Relaxed structures from a DFT study of the etch step (*Si)(*SiH)2Si• + C2F6(g) → (*Si)(*SiH)2SiF + CF3(CF2)(g) (the dangling bond taking F from C2F6) on Si(110), with one H on each top Si atom

They can include metastable forms, forms that only their symmetry keeps from distorting, and reference structures, such as a clean host or a free molecule. Many lattices were held, and may come from another functional. Learned potentials proposed many of the starting structures, and made any amorphous part.

A slab (2 C, 6 F, 23 H and 60 Si atoms, net moment 1 μB), relaxed in r2SCAN+rVV10 with the first 24 atoms held:
91
Lattice="11.531 0 0 0 10.8715 0 0 0 27.5" pbc="T T F"
H 0 0.874 6
H 3.844 0.874 6
H 7.687 0.874 6
H 1.922 3.203 6
H 5.766 3.203 6
H 9.609 3.203 6
H 0 6.309 6
H 3.844 6.309 6
H 7.687 6.309 6
H 1.922 8.639 6
H 5.766 8.639 6
H 9.609 8.639 6
Si 0 0 7.214
Si 3.844 0 7.214
Si 7.687 0 7.214
Si 1.922 4.077 7.214
Si 5.766 4.077 7.214
Si 9.609 4.077 7.214
Si 0 5.436 7.214
Si 3.844 5.436 7.214
Si 7.687 5.436 7.214
Si 1.922 9.513 7.214
Si 5.766 9.513 7.214
Si 9.609 9.513 7.214
Si 0 1.362 9.124
Si 3.845 1.361 9.124
Si 7.686 1.36 9.126
Si 1.923 2.719 9.127
Si 5.766 2.718 9.121
Si 9.608 2.718 9.127
Si 0 6.795 9.125
Si 3.844 6.794 9.129
Si 7.687 6.794 9.129
Si 1.922 8.152 9.126
Si 5.766 8.153 9.128
Si 9.609 8.153 9.126
Si 0 0.003 11.04
Si 3.844 0 11.039
Si 7.686 0 11.044
Si 1.922 4.079 11.044
Si 5.766 4.074 11.04
Si 9.608 4.078 11.044
Si -0.001 5.436 11.042
Si 3.846 5.435 11.049
Si 7.685 5.435 11.049
Si 1.921 9.516 11.039
Si 5.765 9.512 11.048
Si 9.61 9.517 11.04
Si 0 1.36 12.96
Si 3.842 1.357 12.955
Si 7.687 1.358 12.963
Si 1.922 2.718 12.961
Si 5.765 2.713 12.963
Si 9.609 2.717 12.961
Si 0 6.799 12.957
Si 3.841 6.8 12.965
Si 7.69 6.8 12.965
Si 1.919 8.158 12.955
Si 5.765 8.157 12.975
Si 9.612 8.159 12.957
Si 5.765 4.124 14.816
Si 1.919 4.083 14.871
Si 9.614 4.085 14.87
Si 0.002 5.43 14.864
Si 3.838 5.426 14.878
Si 7.693 5.425 14.878
Si 1.92 9.521 14.866
Si 5.763 9.529 14.884
Si 9.611 9.522 14.868
Si 0.001 10.864 14.869
Si 3.837 10.866 14.864
Si 7.69 10.864 14.874
H 0.002 0.866 16.082
H 3.814 0.886 16.061
H 7.704 0.871 16.084
H 1.913 3.213 16.086
H 9.623 3.215 16.085
H 0.002 6.301 16.079
H 3.845 6.295 16.093
H 7.685 6.297 16.091
H 1.921 8.646 16.078
H 9.614 8.645 16.079
H 5.759 8.657 16.097
F 5.662 1.825 17.851
F 5.166 10.675 18.478
F 3.047 1.532 18.715
C 5.354 1.057 18.896
C 4.067 1.585 19.572
F 6.364 1.078 19.765
F 4.247 2.849 19.957
F 3.779 0.841 20.64

A slab (2 C, 6 F, 23 H and 60 Si atoms, net moment 1 μB), relaxed in r2SCAN+rVV10 with the first 24 atoms held:
91
Lattice="11.531 0 0 0 10.8715 0 0 0 27.5" pbc="T T F"
H 0 0.874 6
H 3.844 0.874 6
H 7.687 0.874 6
H 1.922 3.203 6
H 5.766 3.203 6
H 9.609 3.203 6
H 0 6.309 6
H 3.844 6.309 6
H 7.687 6.309 6
H 1.922 8.639 6
H 5.766 8.639 6
H 9.609 8.639 6
Si 0 0 7.214
Si 3.844 0 7.214
Si 7.687 0 7.214
Si 1.922 4.077 7.214
Si 5.766 4.077 7.214
Si 9.609 4.077 7.214
Si 0 5.436 7.214
Si 3.844 5.436 7.214
Si 7.687 5.436 7.214
Si 1.922 9.513 7.214
Si 5.766 9.513 7.214
Si 9.609 9.513 7.214
Si 3.842 1.36 9.124
Si 7.687 1.359 9.126
Si 11.53 1.359 9.126
Si 1.92 2.718 9.127
Si 5.764 2.716 9.123
Si 9.608 2.718 9.127
Si 3.842 6.797 9.125
Si 7.686 6.797 9.125
Si 11.529 6.795 9.125
Si 1.919 8.153 9.126
Si 5.764 8.154 9.126
Si 9.609 8.154 9.126
Si 3.841 -0.001 11.039
Si 7.685 -0.001 11.044
Si 11.529 0 11.044
Si 1.918 4.078 11.043
Si 5.763 4.084 11.035
Si 9.607 4.078 11.044
Si 3.84 5.437 11.042
Si 7.686 5.438 11.042
Si 11.528 5.437 11.043
Si 1.919 9.512 11.043
Si 5.763 9.514 11.044
Si 9.607 9.513 11.044
Si 5.761 2.715 12.947
Si 3.838 1.357 12.955
Si 7.685 1.358 12.962
Si 11.528 1.36 12.963
Si 1.919 2.719 12.96
Si 9.606 2.718 12.961
Si 3.843 6.798 12.959
Si 7.681 6.8 12.957
Si 11.528 6.794 12.962
Si 1.917 8.153 12.961
Si 5.761 8.161 12.969
Si 9.607 8.154 12.962
Si 5.762 4.103 14.84
Si 1.917 4.081 14.874
Si 9.608 4.084 14.872
Si 3.832 5.432 14.873
Si 7.691 5.434 14.87
Si 11.529 5.426 14.871
Si 1.918 9.521 14.868
Si 5.757 9.528 14.881
Si 9.603 9.522 14.871
Si 3.834 10.868 14.866
Si 7.682 10.865 14.874
Si 11.527 10.861 14.87
H 3.816 0.889 16.061
H 7.69 0.873 16.081
H 11.528 0.862 16.084
H 1.918 3.208 16.086
H 9.605 3.213 16.086
H 3.844 6.305 16.086
H 7.679 6.306 16.084
H 11.529 6.298 16.084
H 1.919 8.647 16.081
H 5.754 8.65 16.089
H 9.604 8.649 16.084
F 5.766 3.141 16.151
F 5.39 0.009 18.263
C 5.898 1.228 18.378
F 3.811 2.287 18.366
F 7.109 1.206 18.908
C 4.964 2.218 19.037
F 5.526 3.426 19.078
F 4.681 1.848 20.304

A slab (2 C, 6 F, 23 H and 60 Si atoms, net moment 1 μB), relaxed in r2SCAN+rVV10 with the first 24 atoms held:
91
Lattice="11.531 0 0 0 10.8715 0 0 0 27.5" pbc="T T F"
H 0 0.874 6
H 3.844 0.874 6
H 7.687 0.874 6
H 1.922 3.203 6
H 5.766 3.203 6
H 9.609 3.203 6
H 0 6.309 6
H 3.844 6.309 6
H 7.687 6.309 6
H 1.922 8.639 6
H 5.766 8.639 6
H 9.609 8.639 6
Si 0 0 7.214
Si 3.844 0 7.214
Si 7.687 0 7.214
Si 1.922 4.077 7.214
Si 5.766 4.077 7.214
Si 9.609 4.077 7.214
Si 0 5.436 7.214
Si 3.844 5.436 7.214
Si 7.687 5.436 7.214
Si 1.922 9.513 7.214
Si 5.766 9.513 7.214
Si 9.609 9.513 7.214
Si 0 1.362 9.124
Si 3.844 1.36 9.125
Si 7.687 1.36 9.125
Si 1.922 2.718 9.127
Si 5.765 2.717 9.121
Si 9.608 2.718 9.126
Si 0 6.795 9.125
Si 3.844 6.795 9.127
Si 7.687 6.795 9.128
Si 1.922 8.153 9.126
Si 5.765 8.153 9.126
Si 9.609 8.153 9.126
Si -0.001 0.003 11.041
Si 3.844 0 11.042
Si 7.686 0 11.042
Si 1.921 4.078 11.044
Si 5.765 4.076 11.037
Si 9.609 4.079 11.043
Si 0 5.437 11.043
Si 3.844 5.435 11.046
Si 7.686 5.435 11.047
Si 1.92 9.517 11.039
Si 5.765 9.511 11.046
Si 9.609 9.516 11.04
Si 0 1.361 12.96
Si 3.842 1.358 12.96
Si 7.688 1.359 12.96
Si 1.921 2.718 12.961
Si 5.765 2.712 12.958
Si 9.609 2.718 12.96
Si 0 6.8 12.958
Si 3.839 6.799 12.96
Si 7.691 6.797 12.963
Si 1.919 8.161 12.958
Si 5.766 8.151 12.967
Si 9.611 8.159 12.958
Si 5.761 4.12 14.811
Si 1.917 4.085 14.87
Si 9.612 4.083 14.87
Si 3.837 5.427 14.872
Si 7.689 5.422 14.875
Si 11.529 5.431 14.865
Si 1.921 9.525 14.869
Si 5.766 9.523 14.872
Si 9.61 9.524 14.869
Si 0 10.866 14.869
Si 3.844 10.865 14.871
Si 7.687 10.865 14.87
H -0.001 0.868 16.081
H 3.847 0.871 16.082
H 7.686 0.87 16.08
H 1.913 3.217 16.086
H 9.623 3.21 16.083
H 3.845 6.301 16.083
H 7.683 6.294 16.087
H 11.529 6.301 16.081
H 1.919 8.649 16.081
H 9.611 8.65 16.082
H 5.767 8.652 16.088
F 7.192 3.048 17.859
F 5.78 5.437 18.074
F 8.284 4.654 18.831
C 7.255 3.813 18.949
C 5.942 4.613 19.111
F 4.905 3.777 19.168
F 7.445 3.036 20.015
F 5.987 5.332 20.232

A slab (2 C, 6 F, 23 H and 60 Si atoms, net moment 1 μB), relaxed in r2SCAN+rVV10 with the first 24 atoms held:
91
Lattice="11.531 0 0 0 10.8715 0 0 0 27.5" pbc="T T F"
H 0 0.874 6
H 3.844 0.874 6
H 7.687 0.874 6
H 1.922 3.203 6
H 5.766 3.203 6
H 9.609 3.203 6
H 0 6.309 6
H 3.844 6.309 6
H 7.687 6.309 6
H 1.922 8.639 6
H 5.766 8.639 6
H 9.609 8.639 6
Si 0 0 7.214
Si 3.844 0 7.214
Si 7.687 0 7.214
Si 1.922 4.077 7.214
Si 5.766 4.077 7.214
Si 9.609 4.077 7.214
Si 0 5.436 7.214
Si 3.844 5.436 7.214
Si 7.687 5.436 7.214
Si 1.922 9.513 7.214
Si 5.766 9.513 7.214
Si 9.609 9.513 7.214
Si 0 1.362 9.124
Si 3.844 1.36 9.125
Si 7.688 1.36 9.125
Si 1.922 2.719 9.127
Si 5.766 2.716 9.12
Si 9.609 2.719 9.127
Si 0 6.795 9.125
Si 3.844 6.795 9.128
Si 7.687 6.795 9.128
Si 1.922 8.153 9.126
Si 5.766 8.153 9.127
Si 9.61 8.153 9.126
Si 0.001 0.004 11.042
Si 3.844 0 11.042
Si 7.688 0 11.042
Si 1.922 4.079 11.045
Si 5.766 4.077 11.035
Si 9.61 4.079 11.044
Si 0 5.438 11.044
Si 3.845 5.435 11.047
Si 7.687 5.436 11.048
Si 1.921 9.516 11.04
Si 5.766 9.512 11.045
Si 9.611 9.517 11.04
Si 0.001 1.362 12.961
Si 3.842 1.358 12.96
Si 7.69 1.358 12.959
Si 1.923 2.721 12.964
Si 5.766 2.709 12.953
Si 9.61 2.72 12.961
Si 0.001 6.8 12.96
Si 3.841 6.8 12.962
Si 7.692 6.8 12.963
Si 1.92 8.16 12.959
Si 5.766 8.153 12.968
Si 9.612 8.161 12.96
Si 5.769 4.123 14.798
Si 1.921 4.087 14.875
Si 9.614 4.085 14.871
Si 0.001 5.432 14.868
Si 3.844 5.426 14.875
Si 7.693 5.426 14.876
Si 1.921 9.525 14.87
Si 5.765 9.525 14.873
Si 9.609 9.526 14.871
Si 0 10.867 14.87
Si 3.844 10.866 14.87
Si 7.687 10.867 14.871
H 0.001 0.869 16.083
H 3.845 0.874 16.08
H 7.681 0.874 16.081
H 1.917 3.217 16.091
H 9.62 3.214 16.085
H 3.864 6.297 16.089
H 7.675 6.293 16.092
H 11.53 6.303 16.083
H 1.921 8.65 16.082
H 5.766 8.655 16.089
H 9.611 8.651 16.083
F 4.788 2.943 18.048
F 6.079 4.685 18.22
C 5.05 4.036 18.767
F 3.98 4.829 18.758
F 6.464 2.833 20.223
C 5.399 3.635 20.219
F 4.368 2.994 20.77
F 5.67 4.724 20.937

A slab (2 C, 6 F, 23 H and 60 Si atoms, net moment 1 μB), relaxed in r2SCAN+rVV10 with the first 24 atoms held:
91
Lattice="11.531 0 0 0 10.8715 0 0 0 27.5" pbc="T T F"
H 0 0.874 6
H 3.844 0.874 6
H 7.687 0.874 6
H 1.922 3.203 6
H 5.766 3.203 6
H 9.609 3.203 6
H 0 6.309 6
H 3.844 6.309 6
H 7.687 6.309 6
H 1.922 8.639 6
H 5.766 8.639 6
H 9.609 8.639 6
Si 0 0 7.214
Si 3.844 0 7.214
Si 7.687 0 7.214
Si 1.922 4.077 7.214
Si 5.766 4.077 7.214
Si 9.609 4.077 7.214
Si 0 5.436 7.214
Si 3.844 5.436 7.214
Si 7.687 5.436 7.214
Si 1.922 9.513 7.214
Si 5.766 9.513 7.214
Si 9.609 9.513 7.214
Si 0 1.362 9.124
Si 3.845 1.361 9.124
Si 7.687 1.36 9.125
Si 1.923 2.718 9.126
Si 5.766 2.717 9.121
Si 9.609 2.718 9.127
Si 0 6.796 9.125
Si 3.844 6.795 9.129
Si 7.687 6.795 9.128
Si 1.922 8.153 9.126
Si 5.766 8.153 9.127
Si 9.609 8.153 9.126
Si 0 0.003 11.041
Si 3.845 -0.001 11.039
Si 7.687 0 11.042
Si 1.922 4.079 11.043
Si 5.766 4.077 11.037
Si 9.609 4.08 11.043
Si 0.001 5.437 11.042
Si 3.845 5.436 11.049
Si 7.686 5.436 11.048
Si 1.921 9.517 11.04
Si 5.766 9.511 11.047
Si 9.611 9.517 11.039
Si 0 1.361 12.96
Si 3.842 1.359 12.955
Si 7.69 1.358 12.96
Si 1.922 2.719 12.958
Si 5.766 2.711 12.957
Si 9.61 2.719 12.96
Si 0.001 6.799 12.957
Si 3.841 6.801 12.966
Si 7.691 6.802 12.963
Si 1.92 8.16 12.958
Si 5.766 8.156 12.974
Si 9.614 8.158 12.956
Si 5.766 4.127 14.802
Si 1.917 4.083 14.869
Si 9.612 4.085 14.87
Si 0 5.43 14.864
Si 3.838 5.424 14.878
Si 7.692 5.427 14.875
Si 1.922 9.526 14.869
Si 5.766 9.531 14.88
Si 9.613 9.521 14.866
Si 0 10.866 14.869
Si 3.842 10.869 14.865
Si 7.694 10.864 14.869
H 3.829 0.888 16.065
H 7.713 0.869 16.078
H 11.529 0.867 16.083
H 1.908 3.21 16.081
H 9.617 3.214 16.084
H 0.001 6.301 16.08
H 3.851 6.292 16.093
H 7.677 6.294 16.092
H 9.613 8.646 16.079
H 1.924 8.652 16.082
H 5.763 8.663 16.097
F 5.974 2.182 17.703
F 3.32 2.294 18.438
F 5.226 0.303 18.497
C 5.536 1.564 18.8
C 4.292 2.298 19.351
F 4.609 3.559 19.644
F 6.505 1.565 19.715
F 3.858 1.688 20.453
